DFT results

[r²SCAN+rVV10] w-GaN:Lu with Lu at 33.3% of cation sites, (0001) film, -2% epitaxial strain, one Ga32Lu16N48 SQS supercell: mean Z* of Ga normal to the c axis = 2.69 e, average Born effective charge of Ga along the c axis = 2.80 e, mean Z* of Lu normal to the c axis = 2.87 e, average Born effective charge of Lu along the c axis = 3.07 e, mean Z* of N normal to the c axis = -2.75 e, average Born effective charge of N along the c axis = -2.89 e
[r²SCAN+rVV10] Ga+V co-substituted Hf0.5Zr0.5O2 with the tetragonal P42/nmc structure (cation-site fractions: 9.38% Ga, 9.38% V), σ = 0, single SQS configuration, Hf13Zr13Ga3V3O64 (remark: the tetragonal cell is distorted, and is tetragonal only on average): average dynamical charge of Ga, Born (transverse) = 3.33 e, average dynamical charge of Hf, Born (transverse) = 5.28 e, average dynamical charge of Zr, Born (transverse) = 5.40 e, average dynamical charge of V, Born (transverse) = 5.39 e, average dynamical charge of O, Born (transverse) = -2.58 e
[r²SCAN+rVV10] w-GaN:Yb with Yb at 4.17% of cation sites, σ = 0, single SQS configuration, Ga46Yb2N48: mean Z* of Ga normal to the c axis = 2.64 e, average Born effective charge of Ga along the c axis = 2.77 e, mean Z* of Yb normal to the c axis = 2.91 e, average Born effective charge of Yb along the c axis = 3.20 e, mean Z* of N normal to the c axis = -2.65 e, average Born effective charge of N along the c axis = -2.79 e
[r²SCAN+rVV10] w-Ga0.75Sc0.25N:Al with Al at 16.7% of cation sites, σ = 0, single SQS configuration, Ga28Sc12Al8N48: mean Z* of Ga normal to the c axis = 2.67 e, average Born effective charge of Ga along the c axis = 2.77 e, mean Z* of Al normal to the c axis = 2.67 e, average Born effective charge of Al along the c axis = 2.78 e, mean Z* of Sc normal to the c axis = 3.01 e, average Born effective charge of Sc along the c axis = 3.29 e
[r²SCAN+rVV10] w-Al0.83Sc0.17N:Ga with Ga at 50% of cation sites, σ = 0, single SQS configuration, Ga24Al16Sc8N48: mean Z* of Ga normal to the c axis = 2.64 e, average Born effective charge of Ga along the c axis = 2.75 e, mean Z* of Al normal to the c axis = 2.61 e, average Born effective charge of Al along the c axis = 2.74 e, mean Z* of Sc normal to the c axis = 3.02 e, average Born effective charge of Sc along the c axis = 3.24 e
[r²SCAN+rVV10] wurtzite-structure GaN containing 8.33 at.% beryllium and 8.33 at.% silicon relative to total cations, σ = 0, single SQS configuration, Ga40Be4Si4N48: mean Z* of Ga normal to the c axis = 2.63 e, average Born effective charge of Ga along the c axis = 2.76 e, mean Z* of Be normal to the c axis = 1.84 e, average Born effective charge of Be along the c axis = 1.96 e, mean Z* of Si normal to the c axis = 3.18 e, average Born effective charge of Si along the c axis = 3.22 e
[r²SCAN+rVV10] wurtzite-structure GaN containing 16.7 at.% zinc and 16.7 at.% zirconium relative to total cations, (0001) film, +2% epitaxial strain, one Ga32Zn8Zr8N48 SQS supercell: mean Z* of Ga normal to the c axis = 2.75 e, average Born effective charge of Ga along the c axis = 2.85 e, mean Z* of Zn normal to the c axis = 1.96 e, average Born effective charge of Zn along the c axis = 2.05 e, mean Z* of Zr normal to the c axis = 3.88 e, average Born effective charge of Zr along the c axis = 4.54 e
[r²SCAN+rVV10] wurtzite-structure GaN containing 4.17 at.% calcium and 4.17 at.% titanium relative to total cations, σ = 0, single SQS configuration, Ga44Ca2Ti2N48: mean Z* of Ga normal to the c axis = 2.66 e, average Born effective charge of Ga along the c axis = 2.79 e, mean Z* of Ca normal to the c axis = 2.18 e, average Born effective charge of Ca along the c axis = 2.30 e, mean Z* of Ti normal to the c axis = 3.30 e, average Born effective charge of Ti along the c axis = 3.79 e
[r²SCAN+rVV10] w-GaN:Sc with Sc at 33.3% of cation sites, (0001) film, -3% epitaxial strain, one Ga32Sc16N48 SQS supercell: mean Z* of Ga normal to the c axis = 2.67 e, average Born effective charge of Ga along the c axis = 2.80 e, mean Z* of Sc normal to the c axis = 3.08 e, average Born effective charge of Sc along the c axis = 3.18 e, mean Z* of N normal to the c axis = -2.81 e, average Born effective charge of N along the c axis = -2.92 e
[r²SCAN+rVV10] wurtzite GaN with Gd on 16.7% of the cation sites, (0001) film at +2% biaxial strain, one quasi-random Ga40Gd8N48 cell: mean Z* of Ga normal to the c axis = 2.72 e, average Born effective charge of Ga along the c axis = 2.79 e, mean Z* of Gd normal to the c axis = 3.16 e, average Born effective charge of Gd along the c axis = 3.60 e, mean Z* of N normal to the c axis = -2.79 e, average Born effective charge of N along the c axis = -2.92 e
[r²SCAN+rVV10] wurtzite-structure GaN containing 16.7 at.% magnesium and 16.7 at.% silicon relative to total cations, σ = 0, single SQS configuration, Ga32Mg8Si8N48: mean Z* of Ga normal to the c axis = 2.63 e, average Born effective charge of Ga along the c axis = 2.76 e, mean Z* of Mg normal to the c axis = 1.87 e, average Born effective charge of Mg along the c axis = 2.00 e, mean Z* of Si normal to the c axis = 3.15 e, average Born effective charge of Si along the c axis = 3.23 e
[r²SCAN+rVV10] wurtzite-structure GaN containing 8.33 at.% zinc and 8.33 at.% zirconium relative to total cations, σ = 0, single SQS configuration, Ga40Zn4Zr4N48: mean Z* of Ga normal to the c axis = 2.68 e, average Born effective charge of Ga along the c axis = 2.80 e, mean Z* of Zn normal to the c axis = 1.92 e, average Born effective charge of Zn along the c axis = 2.11 e, mean Z* of Zr normal to the c axis = 3.83 e, average Born effective charge of Zr along the c axis = 4.44 e